DFT results

* SrV2O6 (strontium metavanadate) in No. 62: r2SCAN elastic shear modulus 45.5 GPa, Young's modulus E 116 GPa, negative ratio of transverse to axial strain 0.27, crystallographic density Dx 4.22 g/cm³, B 77.7 GPa, universal anisotropy factor AU 0.81